We ran vdW-DF-cx on the (110) surface plane of WNi3Zn2 (P4/mmm) (7.5-Å-thick slab) and found that its DOS within ~0.2 eV of EF is 0.691 states/eV per atom. When a (001)-oriented slab of Fe3Co4 (~10 Å thick ({100} of the parent cubic lattice), outermost Co replaced by Ni) is calculated with DFT (PBEsol), the DOS within ~0.2 eV of EF is 1.058 states/eV per atom, the electron spin polarization in an energy window around EF is -73.15 % and the maximum atom-resolved spin moment is 2.692 μ_B. When the (10-10) surface plane of La2Cu3Ga6 (P-62m) (19.7-Å-thick slab) is calculated with HSE06 hybrid DFT, the DOS within ~0.2 eV of EF is 0.483 states/eV per atom. When the (11-20) surface plane of Ni3GeSi (P-6m2) (11.4-Å-thick slab) is calculated with DFT-LDA, the DOS within ~0.2 eV of EF is 0.536 states/eV per atom. We ran r2SCAN meta-GGA on the (101) surface of Ca2Ag (I4/mcm) (12.2 Å film) (remark: doubtful) and found that its DOS within ~0.2 eV of EF is 0.761 states/eV per atom. When CaYAuSn (F-43m) is calculated with optB88-vdW, the DOS within ~0.2 eV of EF is 0.395 states/eV per atom and the average Fermi velocity is 4.719 10⁵ m/s. When orthorhombic tungsten monophosphide is calculated with r²SCAN+SOC, the DOS within ~0.2 eV of EF is 0.367 states/eV per atom. When a (001)-oriented slab of Pd4Ni (~9 Å thick ({100} of the parent cubic lattice), outermost Pd replaced by Li) is calculated with PBEsol+SOC, the DOS within ~0.2 eV of EF is 0.961 states/eV per atom, the maximum atom-resolved spin moment is 0.547 μ_B and the largest single-atom μ_orb (magnitude) is 0.053 μ_B.